Computed values

compound, space group, case, theory, remark, highest Γ-point phonon frequency [cm-1]
Ni3Au3Sn2, Pm, -, PET-OMat-S (machine-learned potential), without LO-TO splitting, 209
Bi2Te3, -, "sheet, +2.25% biaxial strain in its plane", r2SCAN meta-GGA, without LO-TO splitting, 139